First-principles data

When a Ta-vacancy complex (Ta_{Ti}–V_{Ti}) in hcp Ti (at the lowest point of the migration energy curve) is calculated with GGA-PBEsol (remark: a rival form or path lies close; this method missed its lab check), the relaxation volume is -5.7 Å³.
We ran r²SCAN on an In atom (bonded to 6 O; to 5 O without the defect; 3.21 Å from the defect) at an O vacancy (charge +2; the missing O was bonded to 2 In and 1 Zn; nearest metals Zn at 2.3 Å, In at 2.5 Å, In at 2.9 Å, Zn at 3.2 Å and In at 3.2 Å) in amorphous In-Zn-O with In:Zn = 5:1 (remark: not checked against measurements; a learned potential made the glass; without the cell's charged background, about 0.2 eV higher per unit of positive charge; with the core hole its sign may differ) and found that its initial-state contribution to the In 1s binding energy shift from the average over In atoms in the defect-free film is 0.35 eV and its change in the atom's initial-state In 1s binding energy on introducing the defect is -0.06 eV.
We ran HISS on C on Si's site next to F on O's site in α-quartz SiO2 [P3221] (net spin 1 μB at charge 0 and 0 μB at charge -1, in a metastable form at charge -1) (remark: it has rearranged away from the named sites) and found that its mass-weighted lattice relaxation ΔQ between the 0 and -1 charge states is 2.38 amu^½ Å and its maximum ionic displacement between the 0 and -1 charge states is 0.27 Å.
When substitutional N on the Si site near the Si(001) surface covered with Si4O5N2 (depth in Si = 7.3 Å, relative to interface 1) is calculated with TASK (remark: one site in one model; the same calculation in HSE06 missed its lab check), the 0/-1 CTL with respect to the VBM of Si is 0.76 eV.
We ran r²SCAN on a Sb substitutional on Zn (Sb_{Zn}) in cubic ordered ZnSe0.25S0.75 [P-43m, cubic] (alloy with ordered site occupancies) and found that its number of unpaired electrons (q = +2) is 1, its number of unpaired electrons (q = +1) is 0.0, its number of unpaired electrons (q = 0) is 1, its number of unpaired electrons (q = -1) is 0.0, its Sb site-projected magnetic moment inside the PAW augmentation sphere, defect charge +2 is 0.12 Bohr magnetons and its Sb site-projected magnetic moment inside the PAW augmentation sphere, defect charge 0 is 0.28 Bohr magnetons.
We ran LAK on r²SCAN geometries on an O atom (bonded to 4 In; 3.90 Å from the defect) at an O vacancy (charge 0; the missing O was bonded to 4 In; nearest metals In at 1.7 Å, In at 2.1 Å, In at 2.1 Å, In at 2.3 Å and Ga at 3.3 Å) in amorphous In-Ga-Zn oxide (In:Ga:Zn = 3:2:1) (remark: such values missed their lab check; a learned potential made the glass) and found that its ¹⁷O QCC (C_Q) is 2.45 MHz.
When the Mg–Si complex (Mg_{Al}–Si_{Al}) in alpha-Al2O3 (ground-state structure at each charge state q) is calculated with r²SCAN (remark: the pair may not be bound; not checked against measurements), the Ω_rel for q = -2 with E_F at the valence-band maximum is 13.9 Å³, the relaxation volume for q = -2, E_F at the CBM is -2.1 Å³, the sensitivity of the defect formation energy to biaxial tensile strain in the (001) plane, charge state -2, electron chemical potential at the VBM is -574 meV/%, the minimum ∂E_form/∂ε over orientations, uniaxial tension along [100] with lateral relaxation, charge state -2, Fermi level at E_v is -219 meV/% and the max. dE_f/dε over orientations (uniaxial stress ∥ [100], tensile ε > 0, q = -2, E_F = E_VBM) is -192 meV/%.
When In substituted at the Ni position in non-crystalline Ni55W45 (mean across local environments, one per site) is calculated with RPBE on r²SCAN geometries (remark: not checked against measurements; a learned potential made the glass), the E_f of the substitutional defect relative to bulk In and bulk Ni is 1.44 eV.
We ran r²SCAN on an O atom (bonded to 1 Ga and 2 Zn; 3.47 Å from the defect) at interstitial H (charge -1; as a hydroxyl; nearest metals Zn at 2.4 Å, Ga at 2.4 Å, Zn at 2.5 Å, Zn at 2.7 Å and Zn at 2.7 Å) in amorphous Ga-Zn-O with Ga:Zn = 1:5 (remark: not checked against measurements; a learned potential made the glass; metals trap two of the electrons, and in HSE06 such forms are almost never as stable as charge +1; includes a lasting rearrangement of the glass; without the cell's charged background, about 0.2 eV higher per unit of positive charge; with the core hole its sign may differ) and found that its initial-state contribution to the O 1s binding energy shift from the average over O atoms in the defect-free film is -0.34 eV and its change in the atom's initial-state O 1s binding energy on introducing the defect is -0.03 eV.
When the homogeneous gas reaction SiBr4 + GeH2 → GeH2BrSiBr3 (bond insertion) is calculated with transition-state theory with Eckart tunneling on ωB97M-V//ωB97X-D3(BJ) (remark: this method missed its lab check on rates; overstated, as the saddle lies below the reactants; may be far slower at low pressure), the log10 of the per-collision reaction probability at 100 °C in the high-pressure limit is -4.9, the log10 of the per-collision reaction probability at 200 °C in the high-pressure limit is -4.8, the log10 of the per-collision reaction probability at 300 °C in the high-pressure limit is -4.7 and the log10 of the per-collision reaction probability at 400 °C in the high-pressure limit is -4.6.
We ran HSE on C on O's site next to Ti on Zr's site in monoclinic ZrO2 [P21/c] (charge -1, spin 1/2, on the O site with 4 Zr at a mean 2.21 Å, about C1 symmetry, nucleus: O with 3 Zr at 2.05 to 2.17 Å, 2.98 Å from the atom with the most spin) (remark: this charge is never the stable one) and found that its oxygen-17 hyperfine interaction tensor eigenvalue closest to zero is -3.40 MHz, its principal component of A(¹⁷O) with the second-largest magnitude is -3.50 MHz, its oxygen-17 hyperfine interaction tensor eigenvalue farthest from zero is -13.6 MHz and its core correction A_1c to the ¹⁷O Fermi-contact hyperfine coupling is 2.58 MHz.
When the short-circuited MoSi2/o-HfO2/MoSi2 heterostructure (polar Pca2_1 phase, Si-terminated electrodes, all layers (001)-oriented) (8 cation planes thick, tetragonal MoSi2 strained to fit the film, abrupt single-domain model, polarization counted from cubic fluorite, polarized from bottom to top, with one O moved from the film's outermost layer into the electrode at the top interface, one per 52 Å², neutral cell, planes counted from the interface that the polarization points away from) is calculated with r²SCAN+rVV10 (remark: not checked against measurements), the Fermi-level density of states of cation layer 7 is 0.0066 per eV per cation and the Fermi-level density of states of cation layer 8 is 0.12 per eV per cation.